{"formula": "c-In2O3", "case": "defect pair of substitutional N on the O site and substitutional Zn on the In site, charge -1, spin 1/2, on the In site with 6 O at a mean 2.19 Å, about C1 symmetry, nucleus: In with 1 N at 2.16 Å and 5 O at 2.18 to 2.24 Å, 2.16 Å from the atom with the most spin", "xc": "PBEsol on HSE06 geometries", "remark": "the sign means little, as η is near 1", "NQCC of ¹¹⁵In [MHz]": -170}